Computed values

HSE06+D3(BJ) predicts that triclinic Au2InGaTe4 (gold indium gallium telluride) (P1) has a computed band gap of 0.73 eV.